DD-PBE0 on HSE06 geometries predicts that the Mg_Hf–Ti_Hf center in o-HfO₂ (space group #29) (charge -1, spin 1/2, about C1 symmetry, nucleus: Ti with 7 O at 1.78 to 2.52 Å, part of the defect, 3.53 Å from the atom with the most spin) (remark: this charge is never the stable one; the electron may be partly the host's own) has a local spin population from Voronoi analysis of -0.001 electrons.